DFT results

r2SCAN on r2SCAN+rVV10 geometries run on TiN(100) (clean surface), I atom (bonded to H, and to Ti of the surface) of intact adsorbed HI, adsorbate coverage of 0.86 per nm² (remark: at best metastable, as a reacted form is lower) finished: ground-state Bader charge of I = 0.03 e, final-state Bader charge of I, including the core-hole charge = 0.24 e, Bader electron gain ΔN of the adsorbate in response to core ionization (overestimates the transferred charge) = 0.90
r²SCAN run on TiSi2 (titanium disilicide) (Fddd, no. 70), I_i diffusion, resting I substituting for Si, which is expelled, axes ordered a shortest to c longest, highest-energy transition state for diffusion in (010), I with 4 Ti and 6 Si nearest neighbours, displaced host Si finished: net Bader charge of iodine = -0.65 e, QTAIM atomic basin volume of I = 22.3 Å3
r²SCAN run on IrSi (iridium monosilicide) (Pnma, no. 62), I_i diffusion, I kicks out a host Si in its rest configuration, highest-energy saddle point for 3D diffusion, 4×Ir and 4×Si around I, displaced host Ir and Si finished: net Bader charge of iodine = 0.29 e, QTAIM atomic basin volume of I = 19.4 Å3
r2SCAN on r2SCAN+rVV10 geometries run on Ir(111) surface with a 1/4 ML (2×2) oxygen overlayer in fcc hollow sites, I atom (bonded to Ti) of intact adsorbed TiI4, adsorbate coverage of 0.98 per nm² (remark: at best metastable, as a reacted form is lower; a bond of the surface opens) finished: ground-state Bader charge of I = -0.49 e, final-state Bader charge of I, including the core-hole charge = 0.03 e, Bader electron gain ΔN of the adsorbate in response to core ionization (overestimates the transferred charge) = 0.85
r²SCAN run on Al3Ni2 (P-3m1, no. 164), I in an interstitial position, other low-energy position, I in place of a host Al pushed off-site, I neighbors Ni ×5 and Al ×6, I offset 0.28 Å from the nearest regular Al lattice site finished: net Bader charge of iodine = -0.50 e, QTAIM atomic basin volume of I = 23.7 Å3
r2SCAN on r2SCAN+rVV10 geometries run on amorphous Al2O3 with a surface fluorine density of 7.2 nm⁻², I atom (bonded to Si, and to Al of the surface) of intact adsorbed SiH2I2, adsorbate coverage of 0.90 per nm² (remark: one small patch, and a learned potential made the glass; the surface is metastable, as it has a lower form) finished: ground-state Bader charge of I = -0.54 e, final-state Bader charge of I, including the core-hole charge = 0.12 e, Bader electron gain ΔN of the adsorbate in response to core ionization (overestimates the transferred charge) = 0.11
r2SCAN on r2SCAN+rVV10 geometries run on (2×2)-O_hcp/Ru(0001) at θ_O = 0.25, I atom (bonded to Si) of intact adsorbed SiI4, adsorbate coverage of 0.99 per nm² (remark: at best metastable, as a reacted form is lower; a charge-transfer final state, so the main line may lie higher) finished: final-state Bader charge of I, including the core-hole charge = 0.03 e, Bader electron gain ΔN of the adsorbate in response to core ionization (overestimates the transferred charge) = 0.98
r2SCAN on r2SCAN+rVV10 geometries run on clean anatase-TiO2(101) slab, I atom (bonded to Hf) of intact adsorbed HfI4, adsorbate coverage of 0.86 per nm² finished: ground-state Bader charge of I = -0.53 e, final-state Bader charge of I, including the core-hole charge = 0.11 e, Bader electron gain ΔN of the adsorbate in response to core ionization (overestimates the transferred charge) = 0.31